DFT results

- NbCu2 (space group No. 71): AM05 atomic volume 13.5 Å3/atom
- TiCu2Ge (space group P4/mmm): SevenNet-l3i5 (machine-learned potential) atomic volume 13.9 Å3/atom
- CaZn5Te6 (space group No. 156): TASK electron effective mass 0.17 m_0
- TaRu2 (space group No. 139): r²SCAN calculated energy band gap 0.00 eV